DFT results

When a single Cl-for-O substitution in an amorphous oxide with cation composition In:Ga:Zn = 5:1:3 (O site originally coordinated by Zn (1.99 Å) and two In (2.05 and 2.09 Å)) is calculated with HSE06 (relaxed in HSE06) (remark: a learned potential made the glass; not checked against measurements; one site in one model; includes a lasting rearrangement of the glass), the reaction energy ΔE for V_O (charge 0) + ½Cl2 → filled site (charge +1) with EF at the conduction band minimum (negative if favourable) is -2.06 eV and the reaction energy ΔE for V_O (charge +2) + ½Cl2 → filled site (charge +1) with EF at the conduction band minimum (negative if favourable) is -2.14 eV.
We ran HSE on the N dopant at the O site of amorphous Ga-Zn-O with cation ratio Ga:Zn = 5:1 (on a host O site, original nearest neighbours Ga (1.81 Å), Ga (1.92 Å) and Zn (2.02 Å)) (remark: a learned potential made the glass; not checked against measurements, and a related check on crystals missed; one site in one model) and found that its reaction energy ΔE for V_O (charge 0) + ½N2 → filled site (charge -1) with EF at the conduction band minimum (negative if favourable) is -0.41 eV and its reaction energy ΔE for V_O (charge +2) + ½N2 → filled site (charge -1) with EF at the conduction band minimum (negative if favourable) is -1.78 eV.
When the N dopant at the O site of amorphous Ga-Zn-O with cation ratio Ga:Zn = 2:1 (avg. over sites) is calculated with HSE (remark: a learned potential made the glass; not checked against measurements, and a related check on crystals missed), the reaction energy ΔE for V_O (charge 0) + ½N2 → filled site (charge -1) with EF at the conduction band minimum (negative if favourable) is -0.66 eV and the reaction energy ΔE for V_O (charge +2) + ½N2 → filled site (charge -1) with EF at the conduction band minimum (negative if favourable) is -1.64 eV.